[HSE06 ΔSCF on r2SCAN+rVV10 geometries] bare β-Si3N4(0001), surface N atom (bonded to 2 Si, and to S of the adsorbate; 0.2 Å below the adsorbate-free surface's top heavy atom) beside reacted EtSH (split into C2H5S (on N and Si) and H (on Si)), coverage 0.67 per nm² (remark: its lab check passed, but had no case like this; the surface is metastable, as it has a lower form; other products may be lower): N 1s binding energy (referenced to the vacuum level of the adsorbate-free surface, calibrated to one measured line) = 404.31 eV, N 1s BE shift from the substrate signal = 1.65 eV
[PBEsol] Hf₀.₅Zr₀.₅O₂ + 6.25 at.% C (cation basis), orthorhombic Pbca, antipolar, stress-free, Hf₁₅Zr₁₅C₂O₆₄ SQS supercell, one configuration (remark: not checked against measurements): energy difference from the polar Pca2_1 phase, E − E(Pca2_1) = -6.9 meV per formula unit
[r2SCAN+rVV10] hydrogenated amorphous silicon, with 10% H (modelled as H12Si108), reaction Si-Si + NH3 → Si-NH2 + H-Si of one molecule with one Si-Si bond, at one 2.49 Å bond picked for a low transition state, with the attacked Si bonded to 4 Si, and the leaving Si to 4 Si at angles of 82°, 111° and 132° to the bond, with the molecule beside it, before it reacts (remark: a learned potential made the glass): QTAIM charge of the attacked Si center = -0.07 e, Bader charge on the leaving Si atom = -0.03 e, Bader charge q of the N from the incoming molecule = -1.21 e, atoms-in-molecules (AIM) net charge of the transferred hydrogen = 0.39 e
[LAK on r2SCAN geometries] non-crystalline InGaZnO₄ formed by cooling at 270 kelvin per picosecond, O atom (bonded to 2 In and 1 Zn; 3.01 Å from the defect) at an O vacancy (charge 0; the missing O was bonded to 2 In and 1 Zn; nearest metals Zn at 1.7 Å, In at 1.8 Å, In at 2.3 Å, Ga at 3.2 Å and Ga at 3.2 Å) (remark: such values missed their lab check; a learned potential made the glass): ¹⁷O quadrupolar coupling constant C_Q = 5.58 MHz
[HSE06 ΔSCF on r2SCAN geometries] amorphous In-Ga-Zn oxide (In:Ga:Zn = 4:2:3), O atom (neighbours Zn at 1.88 Å (which has 4 O), In at 2.12 Å (6 O), In at 2.17 Å (6 O), In at 2.60 Å (5 O); 2.65 Å from the defect) at interstitial H (charge -1; as H on metal; nearest metals In at 1.9 Å, In at 1.9 Å, Zn at 3.5 Å, Zn at 3.5 Å and In at 3.6 Å) (remark: not checked against measurements; a learned potential made the glass; usually not the lowest form at this charge; includes a lasting rearrangement of the glass; without the cell's charged background, about 0.2 eV higher per unit of positive charge): ΔE_B(O 1s) with respect to the pristine-film O average = -0.74 eV
[ωB97M-V//ωB97X-D3(BJ)] CuCl⁺ formation from gas-phase CuCl₂ (e⁻ + CuCl₂ → CuCl⁺ + Cl + 2e⁻) (remark: not checked against measurements; the double hybrid and the other functionals disagree): thermochemical reaction threshold ΔE(0 K) = 12.58 eV
[r2SCAN+rVV10] free-standing Hf₀.₅Zr₀.₅O₂ slab (parent phase: polar orthorhombic Pca21, orientation: (101), cation layers: 6), c as the polar axis, Hf and Zr alternating plane by plane, 37 Å² slab cell with 1 × (F replacing O on its negative face plus F⁻ added on its positive face) (remark: not checked against measurements): distance between cation planes 1 and 2, counting from the positively polarised side = 1.637 Å, distance between cation planes 2 and 3, counting from the positively polarised side = 1.898 Å, distance between cation planes 3 and 4, counting from the positively polarised side = 1.737 Å, distance between cation planes 4 and 5, counting from the positively polarised side = 1.947 Å, distance between cation planes 5 and 6, counting from the positively polarised side = 1.635 Å
[harmonic transition-state theory on RPBE//rev-vdW-DF2] splitting of adsorbed SiH₂I₂ into adsorbed SiH₂I and one iodine adatom on the silicon-terminated (101̄1) plane of hexagonal MoSi₂ (remark: the surface itself rearranges): 300 °C reverse rate constant per site at unit coverages, log10(k/s⁻¹) = -0.5, log10 of the reaction probability per incident gas molecule at 300 °C = -12.2
[ωB97M-V/SMD//B3LYP-D4 with no outer waters] the aqueous equilibrium [MoO2(OH)2(H2O)] + C6H8O7 ⇌ [MoO2(C6H7O7)(OH)] + 2 H2O, ligand, in any protonation state: citrate (remark: not checked against measurements, and ωB97M-V/SMD's mean absolute error on binding constants is 8.1 log units): decadic logarithm of K_eq at 25 °C = 4.4, standard free energy of reaction (ΔG°_r, 25 °C) = -25.0 kJ/mol
[PBE0-D3(BJ)//ωB97X-D3(BJ)] gas-phase dissociation TiCpH → TiH + Cp (remark: not checked against measurements): ΔE_diss(0 K) = 4.26 eV
[HSE06] α-quartz SiO2 in P3221, B on Si's site next to C on Si's site, in its lowest form at each charge (remark: not checked against measurements): V_rel (q = 0) = -9.8 Å³
[PBEsol on r2SCAN geometries] RhAl in Pm3̄m, APB on (110), fault vector 1/2[11̄1], laterally relaxed away from the ideal geometry, at 2% biaxial compression in the fault plane (remark: the same calculation in r2SCAN missed its lab check): fault energy per unit area = 643 mJ/m²
[PBEsol] isolated Cu adatom on Cu(100) with in-surface Cr at a concentration of 1/4 ML (remark: the same calculation in r2SCAN+rVV10 missed its lab check on metal adatoms; the added element's arrangement is assumed): E_ads (vs. isolated atom, negative = bound) = -3.435 eV
[HSE06 on r2SCAN geometries] amorphous In-Ga-Zn oxide (In:Ga:Zn = 10:1:1), O atom (bonded to 3 In; 3.33 Å from the defect) at an O vacancy holding one H (charge +1; as H on metal; the missing O was bonded to 3 In; nearest metals In at 1.8 Å, In at 2.2 Å, In at 2.3 Å, In at 3.2 Å and In at 3.6 Å) (remark: such values missed their lab check; a learned potential made the glass): ¹⁷O quadrupolar coupling constant C_Q = 4.98 MHz
[HSE06] monoclinic (P21/c) HfO2 with Ti on 37.5% of the cation sites, stress-free, one quasi-random Hf20Ti12O64 cell (remark: not checked against measurements): computed energy gap (counting any defect levels) = 4.4 eV
[PBEsol (partly with r2SCAN force constants) + T-matrix and Boltzmann transport] sapphire (Al₂O₃), Be_Al defect, q = -1, Be displaced from the lattice site, without electron-phonon scattering, isotropic average (remark: the same calculation in r2SCAN missed its lab check on dopants that give free carriers; the defect's scattering is probably a little low): lattice thermal conductivity κ_L (300 K, 1e17 defects/cm³) = 36.5 W/(m·K), phonon heat conductivity for 1 × 10¹⁸ defects per cubic centimetre at 300 K = 36.4 W/(m·K), phononic thermal conductivity at 300 K with 1 × 10¹⁹ defects per cubic centimetre = 35.8 W/(m·K), phonon thermal conductivity at 300 K and a defect density of 1 × 10²⁰ cm⁻³ = 31.6 W/(m·K), κ_L at 300 K with 1 × 10²¹ defects/cm³ = 20.5 W/(m·K)
[r2SCAN+rVV10] Pca2_1 Hf₀.₅Zr₀.₅O₂:(La,Y) with 3.12% La and 3.12% Y on the cation sublattice and 1.56% charge-compensating V_O on the O sublattice, 0 GPa, one Hf₁₅Zr₁₅LaYO₆₃ quasirandom supercell, spatially uniform +P to −P switching, tetragonal pathway (remark: not checked against measurements): polarization reversal barrier = 56.1 meV per formula unit, E_reversed − E_initial (dopants fixed in place) = 30.8 meV per formula unit, switched charge density along c divided by two (P_s) = 47.9 μC cm⁻²
[r2SCAN+rVV10] bare cubic TaN(100), distorted, C atom (in CH3In; bonded to 3 H and In) of reacted InMe3 (split into CH3In (on Ta) and 2 × CH3 (on Ta)), coverage 0.65 per nm² (remark: the thin slab distorts; the surface is metastable, as it has a lower form; other products may be lower): C–H bond length = 1.09 Å, C–In bond length = 2.16 Å, Δz above the uppermost heavy atom of the adsorbate-free surface = 4.3 Å
[ωB97X-D3(BJ)] gaseous GeMe2Et⁺, singlet, cation of: ethyldimethylgermanium: length of the shortest bond between central Ge and ligand C = 1.908 Å, longest center-to-ligand Ge–C distance = 1.914 Å, smallest angle subtended at germanium by two bonded carbon atoms = 119 °, maximum C–Ge–C valence angle = 121 °
[r2SCAN] Lu atom adsorbed on the Al/Lu-terminated (100) surface of L1_2 Al₃Lu, ideal bulk truncation, energetically most favorable termination (remark: not checked against measurements; uses lower magnetic states in which it wasn't relaxed): Vineyard pre-exponential factor = 0.46 THz, magnitude of the imaginary frequency at the saddle point = 0.8 THz
[LC-ωPBE-D3(BJ)/SMD//B3LYP-D4 with no outer waters and a literature proton hydration energy] protolysis of C₁₀H₁₅N₂O₈⁻ in water (C₁₀H₁₅N₂O₈⁻ ⇌ C₁₀H₁₄N₂O₈²⁻ + H⁺), ligand, in any protonation state: ethylenediaminetetraacetate (remark: the same calculation in ωB97M-V/SMD missed its lab check; the method's mean absolute error on like measurements is 3.8 log units): −log K_a at 25 °C = 5.3
[scalar-relativistic r2SCAN] pair of neutral Cr and Rb atoms in vacuum, most stable electronic state found: relative energy E_rel of the second-lowest vs. the lowest electronic configuration found at 0.9 Å = 0.70 eV, relative energy E_rel of the second-lowest vs. the lowest electronic configuration found at 1 Å = 0.31 eV, relative energy E_rel of the second-lowest vs. the lowest electronic configuration found at 1.1 Å = 0.62 eV, relative energy E_rel of the second-lowest vs. the lowest electronic configuration found at 1.2 Å = 0.31 eV, relative energy E_rel of the second-lowest vs. the lowest electronic configuration found at 1.4 Å = 0.18 eV, relative energy E_rel of the second-lowest vs. the lowest electronic configuration found at 1.5 Å = 0.05 eV
[r2SCAN] wurtzite ZnO with S on 2.08% of the anion sites, stress-free, Zn48O47S cell (remark: not checked against measurements): clamped static relative permittivity perpendicular to the c axis = 8.88, c-axis static dielectric constant, strain-clamped = 9.74
[rev-vdW-DF2] substitutional N at the Sc site 4.9 Å below the Al/Sc-terminated Al₃Sc(111) surface, N shifts off the site during geometry optimization: vertical position of N above the clean surface's outermost atoms = -3.75 Å, N off-centering distance = 2.01 Å, distance between N and the closest Al atom = 1.98 Å, distance between N and the closest Sc atom = 2.17 Å, Bader charge of the nitrogen atom = -2.49 e, largest shift in a host atom's position = 0.14 Å
[ωB97M-V/SMD//B3LYP-D4 with no outer waters] aqueous [In(C2H3O2)(OH)(H2O)4]⁺, octahedral, singlet, ligand bound by 1 carboxyl O; ligand, in any protonation state: acetate: In-O(carboxyl) bond order (Wiberg) = 0.39, WBI of the In–O(hydroxide) bond = 0.60, lowest In–OH2 Wiberg bond index = 0.27, greatest In–O_w Wiberg index among the water ligands = 0.31
[r2SCAN-D4//ωB97X-D3(BJ)] ion-pair production in the gas phase (e + W(CO)₄(PH₃) → CO⁺ + W(CO)₃(PH₃)⁻ + e) (remark: not checked against measurements): thermochemical reaction threshold ΔE(0 K) = 14.31 eV
[r2SCAN+SOC + Boltzmann transport with a constant mean free path] SrAu₂Sn₂ in P4/nmm, r2SCAN-relaxed structure (remark: not checked against measurements): transverse ordinary magnetoresistance Δρ/ρ_0 (three-axis mean, B × mean free path = 100 T·nm) = 2.8 %, transverse ordinary magnetoresistance Δρ/ρ_0 (three-axis mean, B × mean free path = 1000 T·nm) = 65 %, longitudinal orbital MR ratio [ρ(B) − ρ(0)]/ρ(0) at Bℓ = 100 T nm, three-axis mean = 1.1 %, longitudinal orbital MR ratio [ρ(B) − ρ(0)]/ρ(0) at Bℓ = 1000 T nm, three-axis mean = 17 %
[rev-vdW-DF2] CHCHCHCHCC/Mo(110) (remark: this method missed its lab check): formation energy with CH₄(g) and H₂(g) as reference states = 4.36 eV
[ωB97M-V//ωB97X-D3(BJ)] the gas-phase ion-pair formation e⁻ + BClBr → BBr⁺ + Cl⁻ + e⁻ (remark: not checked against measurements): thermochemical reaction threshold ΔE(0 K) = 9.59 eV
[B2GP-PLYP-D3(BJ)//ωB97X-D3(BJ)] gaseous CF2=C=CF2, name: tetrafluoroallene: vertical ionisation energy (VIE) = 11.05 eV, ionization energy (adiabatic) = 10.06 eV, adiabatic electron affinity (AEA) = 0.51 eV
[r2SCAN with semicore states] In-Ga-Zn oxide (amorphous, 3:1:2 metal atomic ratio), O atom (bonded to 4 In at 2.12 to 2.26 Å), melt-quench model no. 7, without defects (remark: such values missed their lab check; a learned potential made the glass): ¹⁷O quadrupolar coupling constant C_Q = -1.48 MHz
[transition-state theory on rev-vdW-DF2//r2SCAN+rVV10] Ru (0001), bare, reaction [C7H5O]* + Ru(tmm)(CO)3 → [C7H5O]Ru(tmm)(CO)2* + CO (Ru(tmm)(CO)3 = tricarbonyl(trimethylenemethane)ruthenium) at a full inhibitor layer of benzaldehyde (bound by benzaldehyde → C7H5O* + ½ H2; 2.5 per nm²), 1.57 nm² supercell, gas pressure 10 Pa (remark: not checked against measurements; with estimated vibrations): −k_B d ln k_des/d(1/T) of the gaseous product at 250 °C = 0.21 eV, log10 k in s⁻¹ for the product desorption step at 250 °C = 12.6